Computed values

Calculations on Au3AlGa2Te6 (Cm) with PET-MAD-S 1.6 (machine-learned potential) yield a transverse speed of sound in a polycrystal of 1.463 km/s and an elastic Debye temperature of 156.6 K.